Computed values

Calculations on a sheet of NiSe (+1% biaxial strain in its plane) with DFT-PBEsol yield a ⟨dNN⟩ of 2.309 Å, a thickness d from the bottommost to the topmost atom of 2.574 Å, a distance from nickel to the closest atom in its first coordination shell of 2.309 Å and a maximum first-shell bond length around nickel of 2.711 Å.
With DFT-PBE, we obtain for an isolated sheet of GeBiGaSe₄ (in the GeBiSbSe₄ lattice) a ⟨dNN⟩ of 2.634 Å, a thickness d from the bottommost to the topmost atom of 10.32 Å and an average distance from the Ga site to its 3 nearest neighbors of 2.538 Å.
Calculations on B2 LaMg ((110) plane strained biaxially by +1%, remaining dimensions unchanged) with DFT-PBE yield a ⟨dNN⟩ of 3.446 Å, a distance from magnesium to the closest atom in its first coordination shell of 3.446 Å and a maximum first-shell bond length around magnesium of 3.468 Å.
With DFT-PBEsol, we obtain for ordered Hf₀.₂₅Ti₀.₇₅O₂ (space group P4̄m2, no. 115) ((100) plane strained biaxially by +1%, remaining dimensions unchanged) a ⟨dNN⟩ of 1.970 Å, a distance from hafnium to the closest atom in its first coordination shell of 2.004 Å and a maximum first-shell bond length around hafnium of 2.173 Å.
With DFT-PBE, we obtain for RuCoNiSi₆ (space group P3m1, no. 156) ((0001) plane strained biaxially by +1.5%, remaining dimensions unchanged) a ⟨dNN⟩ of 2.357 Å, a distance from ruthenium to the closest atom in its first coordination shell of 2.423 Å and a maximum first-shell bond length around ruthenium of 2.532 Å.
Calculations on ordered Zr₀.₅Ti₀.₅O₂ (space group Cmmm, no. 65) (under +1.5% shear between [100] and [010]) with DFT-PBEsol yield a ⟨dNN⟩ of 1.987 Å, a distance from titanium to the closest atom in its first coordination shell of 1.957 Å and a maximum first-shell bond length around titanium of 1.993 Å.
Calculations on ZnLa2O4 (space group I4/mmm) (+1.12% shear strain between [110] and [001]) with DFT-PBEsol yield a ⟨dNN⟩ of 2.134 Å, a distance from lanthanum to the closest atom in its first coordination shell of 2.275 Å and a maximum first-shell bond length around lanthanum of 2.275 Å.
Calculations on ordered Ga₀.₅Al₀.₅P (space group Pmc2₁, no. 26) (under +3.38% shear between [010] and [001]) with DFT-PBE yield a ⟨dNN⟩ of 2.375 Å, a distance from gallium to the closest atom in its first coordination shell of 2.374 Å and a maximum first-shell bond length around gallium of 2.395 Å.
Calculations on kesterite copper zinc tin sulphide (under +3% shear between [001] and [110]) with DFT-PBEsol yield a ⟨dNN⟩ of 2.304 Å, a distance from copper to the closest atom in its first coordination shell of 2.279 Å and a maximum first-shell bond length around copper of 2.284 Å.
With PBE+D3(BJ), we obtain for ScB₃N₄ (space group Imm2, no. 44) (in the AlB₃N₄ lattice) a ⟨dNN⟩ of 1.489 Å and an average distance from the Sc site to its 3 nearest neighbors of 1.753 Å.
With DFT-r2SCAN, we obtain for Pb3S2Se (space group I4/mmm) (+1.5% uniaxial strain along [001], other dimensions held) a ⟨dNN⟩ of 3.001 Å, a distance from selenium to the closest atom in its first coordination shell of 3.024 Å and a maximum first-shell bond length around selenium of 3.129 Å.
Calculations on Rh₆PbGe (space group P6̄m2, no. 187) ((0001) plane strained biaxially by +2.4%, remaining dimensions unchanged) with DFT-PBE yield a ⟨dNN⟩ of 2.756 Å, a distance from rhodium to the closest atom in its first coordination shell of 2.722 Å and a maximum first-shell bond length around rhodium of 3.041 Å.